| Compound | Symmetry | System | Theory | Remark | Isotropic hyperfine coupling constant of ¹⁷⁷Hf [MHz] | Dipolar ¹⁷⁷Hf hyperfine coupling constant T (A∥ = a_iso + 2T) [MHz] |
|---|---|---|---|---|---|---|
| monoclinic HfO2 | - | Sc_Hf-F_O associate, charge -1, spin 1/2, on the O site with 3 Hf at a mean 2.08 Å, about C1 symmetry, nucleus: Hf with 6 O at 2.07 to 2.28 Å and 1 F at 2.19 Å, with the most spin | PBEsol on HSE06 geometries | hardly checked against measurements for such a metal; the orbital term is left out, and may be large; the isotropic part lacks core polarization | 3.51 | 6.24 |
| HfZrO4 | Pc | Al on Zr's site next to F on O's site, polar orthorhombic phase, Hf and Zr in alternate (001) planes, charge +1, spin 1/2, on the O site with 2 Hf and 1 Zr at a mean 2.11 Å, about C1 symmetry, nucleus: Hf with 7 O at 2.02 to 2.30 Å, 2.3 Å from the atom with the most spin | DD-PBE0 on HSE06 geometries | a lower, rearranged state exists; the isotropic part lacks core polarization | -8.74 | -0.21 |